Computed values

Within optB88-vdW//rev-vdW-DF2, CC(O)O* → CO2* + C* on Mo(110) (remark: the same calculation in rev-vdW-DF2 missed its lab check) is found to have a reaction barrier measured from the adsorbed reactant of 1.01 eV.
Within r2SCAN+rVV10//rev-vdW-DF2, the reaction TiCpCl2* → TiCl2* + (Cp)* on Si-terminated C54-TiSi2(111) (remark: the same calculation in rev-vdW-DF2 missed its lab check; the saddle is mainly another motion than the bond's breaking) is found to have a reaction barrier measured from the adsorbed reactant of 1.09 eV.
Within r2SCAN+rVV10//rev-vdW-DF2, CNH2* → NH2* + C* on Ru(10-15) (remark: the same calculation in rev-vdW-DF2 missed its lab check) is found to have a reaction barrier measured from the adsorbed reactant of 1.02 eV.
Within RPBE//rev-vdW-DF2, the reaction C2H4* → CH2CH* + H* on Ir(211) is found to have a reaction barrier measured from the adsorbed reactant of 0.30 eV and a transition-state energy relative to the gas-phase reactant of -1.02 eV.
the reaction Zn(C2H5)2* → Zn(C2H5)* + C2H5* on Rh(111) precovered with 6.0 Cl per nm² (1.01 nm² cell) was studied in r2SCAN+rVV10//rev-vdW-DF2 (remark: the same calculation in rev-vdW-DF2 missed its lab check on clean surfaces' barriers; the slab's lower magnetic state isn't used), where its reaction barrier measured from the adsorbed reactant equals 0.02 eV.